| crystal | system | method | remark | result |
|---|---|---|---|---|
| amorphous mixed oxide of indium, gallium and zinc in the atomic proportions 1:3:6 | In atom (bonded to 5 O at 2.05 to 2.31 Å), defect-free quenched configuration #4 | LAK on r²SCAN geometries | such values missed their lab check, which had only other elements; a learned potential made the glass | ¹¹⁵In quadrupolar coupling constant C_Q 314 MHz |
| a-In2O3 | In atom (bonded to 5 O; 3.20 Å from the defect) at interstitial H (charge -1; as a hydroxyl; nearest metals In at 2.9 Å, In at 2.9 Å, In at 2.9 Å, In at 3.0 Å and In at 3.0 Å) | HSE06 on r²SCAN geometries | such values missed their lab check, which had only other elements; a learned potential made the glass; it may ionize in a larger cell; metals trap two of the electrons, and in HSE06 such forms are almost never as stable as charge +1; includes a lasting rearrangement of the glass | ¹¹⁵In quadrupolar coupling constant C_Q -146 MHz |
| amorphous In-Ga-Zn oxide (In:Ga:Zn = 4:1:1) | In atom (neighbours O at 2.03, 2.04, 2.22 and 2.60 Å; H at 1.80 Å; nearest metal In at 3.32 Å; 1.8 Å from the defect) at an O vacancy holding one H (charge +1; as H on metal; the missing O was bonded to 4 In; nearest metals In at 2.0 Å, In at 2.1 Å, In at 2.2 Å, In at 2.8 Å and In at 3.7 Å) | LAK on r²SCAN geometries | such values missed their lab check, which had only other elements; a learned potential made the glass | ¹¹⁵In quadrupolar coupling constant C_Q 292 MHz; η (EFG) 0.51 |
| amorphous mixed oxide of indium, gallium and zinc in the atomic proportions 2:1:1 | In atom (with a share of the trapped electrons; neighbours O at 2.12, 2.19, 2.26 and 2.32 Å; nearest metal Ga at 2.67 Å; 1.79 Å from the defect) at an O vacancy (charge 0; the missing O was bonded to 3 In and 1 Ga; nearest metals In at 1.8 Å, Ga at 1.9 Å, In at 2.6 Å, In at 3.4 Å and In at 3.6 Å) | LAK on r²SCAN geometries | such values missed their lab check, which had only other elements; a learned potential made the glass | ¹¹⁵In quadrupolar coupling constant C_Q 318 MHz; η (EFG) 0.73 |
| amorphous mixed oxide of indium, gallium and zinc in the atomic proportions 2:1:2 | In atom (bonded to 5 O; to 6 O without the defect; 1.98 Å from the defect) at an O vacancy (charge 0; the missing O was bonded to 1 In, 1 Ga and 1 Zn; nearest metals Ga at 1.6 Å, Zn at 1.6 Å, In at 2.0 Å, In at 3.5 Å and Ga at 3.6 Å) | LAK on r²SCAN geometries | such values missed their lab check, which had only other elements; a learned potential made the glass; the sign means little, as η is near 1 | ¹¹⁵In quadrupolar coupling constant C_Q 172 MHz |
| amorphous mixed oxide of indium, gallium and zinc in the atomic proportions 3:1:1 | In atom (bonded to 6 O; 2.87 Å from the defect) at interstitial H (charge +1; as a hydroxyl; nearest metals In at 2.6 Å, In at 2.6 Å, In at 2.8 Å, In at 2.9 Å and In at 3.1 Å) | LAK on r²SCAN geometries | such values missed their lab check, which had only other elements; a learned potential made the glass | ¹¹⁵In quadrupolar coupling constant C_Q -284 MHz |
| low-density amorphous InGaZnO4 (5.24 g/cm³) | In atom (bonded to 4 O and 1 H; to 6 O without the defect; 1.87 Å from the defect) at interstitial H (charge -1; as H on metal; nearest metals In at 1.8 Å, In at 1.9 Å, Zn at 2.8 Å, Zn at 3.0 Å and Zn at 3.3 Å) | r²SCAN | such values missed their lab check, which had only other elements; a learned potential made the glass; usually not the lowest form at this charge; includes a lasting rearrangement of the glass | ¹¹⁵In quadrupolar coupling constant C_Q 202 MHz; η (EFG) 0.53 |
| amorphous mixed oxide of indium, gallium and zinc in the atomic proportions 1:1:2 | In atom (bonded to 5 O and 1 H; to 5 O without the defect; 2.22 Å from the defect) at an O vacancy holding one H (charge +1; as H on metal; the missing O was bonded to 1 In, 1 Ga and 2 Zn; nearest metals Zn at 1.9 Å, Ga at 1.9 Å, In at 2.2 Å, Zn at 2.4 Å and In at 3.4 Å) | HSE06 on r²SCAN geometries | such values missed their lab check, which had only other elements; a learned potential made the glass | ¹¹⁵In quadrupolar coupling constant C_Q 319 MHz |
| amorphous mixed oxide of indium, gallium and zinc in the atomic proportions 4:2:3 | In atom (bonded to 5 O; 2.97 Å from the defect) at an O vacancy holding two H (charge +2; as one H on metal and a hydroxyl; the missing O was bonded to 3 In; nearest metals In at 2.0 Å, In at 2.2 Å, In at 2.2 Å, Ga at 3.0 Å and Zn at 3.1 Å) | LAK on r²SCAN geometries | such values missed their lab check, which had only other elements; a learned potential made the glass | ¹¹⁵In quadrupolar coupling constant C_Q 200 MHz |
| amorphous In-Ga-Zn oxide (In:Ga:Zn = 2:2:1) | In atom (bonded to 5 O; 2.87 Å from the defect) at interstitial H (charge +1; as a hydroxyl; nearest metals Zn at 2.5 Å, Zn at 2.6 Å, Ga at 2.7 Å, In at 2.7 Å and In at 2.9 Å) | HSE06 on r²SCAN geometries | such values missed their lab check, which had only other elements; a learned potential made the glass | ¹¹⁵In quadrupolar coupling constant C_Q 201 MHz |
| amorphous oxide of In and Ga in the atomic ratio 1:1 | In atom (bonded to 5 O; to 6 O without the defect; 3.88 Å from the defect) at interstitial H (charge -1; as H on metal; nearest metals Ga at 1.7 Å, In at 2.0 Å, In at 2.7 Å, Ga at 3.0 Å and In at 3.6 Å) | HSE06 on r²SCAN geometries | such values missed their lab check, which had only other elements; a learned potential made the glass; usually not the lowest form at this charge | ¹¹⁵In quadrupolar coupling constant C_Q 147 MHz |
| amorphous oxide of In and Zn in the atomic ratio 2:1 | In atom (bonded to 6 O at 2.11 to 2.28 Å), defect-free quenched configuration #2 | r²SCAN | such values missed their lab check, which had only other elements; a learned potential made the glass | ¹¹⁵In quadrupolar coupling constant C_Q 66 MHz; η (EFG) 0.60 |